RbCeCdSe3 (Cmcm) by r²SCAN+rVV10 => Rb 4p electron count per atom (filled states) 6.0, normalized first moment of the occupied Rb 4p projected density of states about the VBM -11.64 eV, Ce 5d electron count per atom (filled states) 1.8, Ce 4f electron count per atom (filled states) 1.3, normalized first moment of the occupied Ce 4f projected density of states about the VBM -0.26 eV, Cd 4d electron count per atom (filled states) 10
Ce₃Pd₄Si₄ (Immm) by DFT-r2SCAN => Si 3p electron count per atom (filled states) 2.9, E_F-referenced center of mass of the occupied Si 3p partial DOS -2.87 eV
La₂PdAu (Amm2) by DFT-r2SCAN => Au 5d electron count per atom (filled states) 9.5, E_F-referenced center of mass of the occupied Au 5d partial DOS -5.22 eV
patronite VS4 (C2/c) by r²SCAN+rVV10 => V 3d electron count per atom (filled states) 3.9, normalized first moment of the occupied V 3d projected density of states about the VBM -2.21 eV, S 3p electron count per atom (filled states) 4.2, normalized first moment of the occupied S 3p projected density of states about the VBM -3.89 eV
C2H5N4Cl (P21) by r²SCAN+rVV10 => Cl 3p electron count per atom (filled states) 5.7, normalized first moment of the occupied Cl 3p projected density of states about the VBM -0.36 eV
V₅ZnAl₄ (P4/mmm) by DFT-r2SCAN => V 3d electron count per atom (filled states) 4.0, E_F-referenced center of mass of the occupied V 3d partial DOS -1.79 eV, Zn 3d electron count per atom (filled states) 9.9, E_F-referenced center of mass of the occupied Zn 3d partial DOS -7.47 eV, Al 3p electron count per atom (filled states) 2.4, E_F-referenced center of mass of the occupied Al 3p partial DOS -3.68 eV
BiGaTeO6 (P-31c) by DFT-r2SCAN => Bi 6s electron count per atom (filled states) 1.9, normalized first moment of the occupied Bi 6s projected density of states about the VBM -8.33 eV, Bi 6p electron count per atom (filled states) 1.2, normalized first moment of the occupied Bi 6p projected density of states about the VBM -4.35 eV, Ga 4s electron count per atom (filled states) 0.5, normalized first moment of the occupied Ga 4s projected density of states about the VBM -6.47 eV
KLaSiTe4 (P21) by r²SCAN+rVV10 => Te 5s electron count per atom (filled states) 1.8, normalized first moment of the occupied Te 5s projected density of states about the VBM -10.36 eV, Te 5p electron count per atom (filled states) 4.5, normalized first moment of the occupied Te 5p projected density of states about the VBM -1.80 eV
Fe₁₃Ge₃ (Pm-3m) by DFT-r2SCAN => Fe 3d electron count per atom (filled states) 6.8, E_F-referenced center of mass of the occupied Fe 3d partial DOS -2.66 eV, Ge 4s electron count per atom (filled states) 1.5, E_F-referenced center of mass of the occupied Ge 4s partial DOS -10.07 eV, Ge 4p electron count per atom (filled states) 3.4, E_F-referenced center of mass of the occupied Ge 4p partial DOS -4.62 eV
BaSrGeO4 (P21/m) by DFT-r2SCAN => Ba 5p electron count per atom (filled states) 5.9, normalized first moment of the occupied Ba 5p projected density of states about the VBM -10.46 eV, Ge 4s electron count per atom (filled states) 0.5, normalized first moment of the occupied Ge 4s projected density of states about the VBM -5.81 eV, Ge 4p electron count per atom (filled states) 1.0, normalized first moment of the occupied Ge 4p projected density of states about the VBM -3.04 eV
Sr4Nb3O10 (I4/mmm) by DFT-r2SCAN => Nb 4d electron count per atom (filled states) 3.0, E_F-referenced center of mass of the occupied Nb 4d partial DOS -5.66 eV, O 2p electron count per atom (filled states) 5.1, E_F-referenced center of mass of the occupied O 2p partial DOS -6.05 eV
Ca₂Ag₅Ga₅ (Pmmm) by DFT-r2SCAN => Ag 4d electron count per atom (filled states) 9.8, E_F-referenced center of mass of the occupied Ag 4d partial DOS -5.44 eV, Ga 4s electron count per atom (filled states) 1.2, E_F-referenced center of mass of the occupied Ga 4s partial DOS -6.66 eV, Ga 4p electron count per atom (filled states) 2.6, E_F-referenced center of mass of the occupied Ga 4p partial DOS -3.22 eV
C₇H₄N₃OTl (P-1) by r²SCAN+rVV10 => O 2p electron count per atom (filled states) 4.5, normalized first moment of the occupied O 2p projected density of states about the VBM -3.68 eV, N 2p electron count per atom (filled states) 3.3, normalized first moment of the occupied N 2p projected density of states about the VBM -4.37 eV, H 1s electron count per atom (filled states) 0.7, normalized first moment of the occupied H 1s projected density of states about the VBM -6.60 eV
Cs₂BaPu₂O₇ (I4/mmm) by r²SCAN+U => Cs 5p electron count per atom (filled states) 5.9, normalized first moment of the occupied Cs 5p projected density of states about the VBM -7.55 eV, Ba 5p electron count per atom (filled states) 5.9, normalized first moment of the occupied Ba 5p projected density of states about the VBM -11.33 eV, Pu 6d electron count per atom (filled states) 1.6, normalized first moment of the occupied Pu 6d projected density of states about the VBM -3.22 eV
TiPd₆Au₂ (C2/m) by DFT-r2SCAN => Ti 3d electron count per atom (filled states) 2.6, E_F-referenced center of mass of the occupied Ti 3d partial DOS -2.68 eV, Pd 4d electron count per atom (filled states) 9.3, E_F-referenced center of mass of the occupied Pd 4d partial DOS -2.66 eV, Au 5d electron count per atom (filled states) 9.6, E_F-referenced center of mass of the occupied Au 5d partial DOS -4.68 eV
VMnGa₂ (P4/mmm) by DFT-r2SCAN => V 3d electron count per atom (filled states) 4.0, E_F-referenced center of mass of the occupied V 3d partial DOS -1.72 eV, Mn 3d electron count per atom (filled states) 5.7, E_F-referenced center of mass of the occupied Mn 3d partial DOS -2.46 eV, Ga 4s electron count per atom (filled states) 1.1, E_F-referenced center of mass of the occupied Ga 4s partial DOS -7.44 eV
Y₃Cu₃Ga₈ (Immm) by DFT-r2SCAN => Y 4d electron count per atom (filled states) 2.2, E_F-referenced center of mass of the occupied Y 4d partial DOS -2.81 eV, Cu 3d electron count per atom (filled states) 9.7, E_F-referenced center of mass of the occupied Cu 3d partial DOS -3.64 eV, Ga 4s electron count per atom (filled states) 1.0, E_F-referenced center of mass of the occupied Ga 4s partial DOS -7.28 eV
ScZr₃Sn₂ (P-4m2) by DFT-r2SCAN => Sc 3d electron count per atom (filled states) 1.9, E_F-referenced center of mass of the occupied Sc 3d partial DOS -1.41 eV, Zr 4d electron count per atom (filled states) 3.1, E_F-referenced center of mass of the occupied Zr 4d partial DOS -1.55 eV, Sn 5s electron count per atom (filled states) 1.3, E_F-referenced center of mass of the occupied Sn 5s partial DOS -7.84 eV
RbNaCa₂I₆ (R3) by r²SCAN+rVV10 => Rb 4p electron count per atom (filled states) 6.0, normalized first moment of the occupied Rb 4p projected density of states about the VBM -9.59 eV, I 5p electron count per atom (filled states) 5.7, normalized first moment of the occupied I 5p projected density of states about the VBM -1.03 eV
Y₇Co₂Se₂ (Imm2) by DFT-r2SCAN => Y 4d electron count per atom (filled states) 2.1, E_F-referenced center of mass of the occupied Y 4d partial DOS -1.67 eV, Co 3d electron count per atom (filled states) 7.8, E_F-referenced center of mass of the occupied Co 3d partial DOS -1.93 eV, Se 4p electron count per atom (filled states) 4.7, E_F-referenced center of mass of the occupied Se 4p partial DOS -4.57 eV
Zr₆MoTe₂ (P-62m) by DFT-r2SCAN => Te 5p electron count per atom (filled states) 4.2, E_F-referenced center of mass of the occupied Te 5p partial DOS -5.11 eV
Pd₁₂Pt₃Al (P4/mmm) by DFT-r2SCAN => Pd 4d electron count per atom (filled states) 9.3, E_F-referenced center of mass of the occupied Pd 4d partial DOS -2.71 eV, Pt 5d electron count per atom (filled states) 9.0, E_F-referenced center of mass of the occupied Pt 5d partial DOS -2.92 eV, Al 3p electron count per atom (filled states) 1.9, E_F-referenced center of mass of the occupied Al 3p partial DOS -3.96 eV
Sr₂CoPdO₆ (P-1) by r²SCAN+U => Co 3d electron count per atom (filled states) 6.8, E_F-referenced center of mass of the occupied Co 3d partial DOS -4.76 eV, Pd 4d electron count per atom (filled states) 7.7, E_F-referenced center of mass of the occupied Pd 4d partial DOS -4.15 eV, O 2p electron count per atom (filled states) 5.0, E_F-referenced center of mass of the occupied O 2p partial DOS -2.24 eV
Ti₃SnN₂ (P6₃/mmc) by DFT-r2SCAN => N 2p electron count per atom (filled states) 4.2, E_F-referenced center of mass of the occupied N 2p partial DOS -5.57 eV